Simulation summary

* Hf6ZrTiN2 in Fm-3m: HISS computed band-gap energy 0.00 eV